DFT results

Q: What does PBE give for Bi2VSbO8 (space group P-1, triclinic)?
A: The mean bond length at the V site for 6-fold coordination is 1.908 angstrom.

Q: What does PBE give for Ta2VC3 (space group Immm, orthorhombic)?
A: The mean bond length at the V site for 6-fold coordination is 2.177 angstrom.

Task: estimate the PBEsol result for Zr2VC3 (space group Immm, orthorhombic).
Answer: mean bond length at the V site for 6-fold coordination 2.200 angstrom

Q: What does PBEsol give for WTiNbVO8 (space group Pm, monoclinic)?
A: The mean bond length at the V site for 6-fold coordination is 1.962 angstrom and the mean bond length at the Nb site for 6-fold coordination is 2.033 angstrom.

Q: What does PBEsol give for V2NbTe6 (space group C2/m, monoclinic)?
A: The mean bond length at the V site for 6-fold coordination is 2.671 angstrom.

Q: What does PBE give for monoclinic bismuth vanadate?
A: The mean bond length at the V site for 6-fold coordination is 1.903 angstrom.

Task: estimate the PBEsol result for HfV2C3 (space group Immm, orthorhombic).
Answer: mean bond length at the V site for 6-fold coordination 2.131 angstrom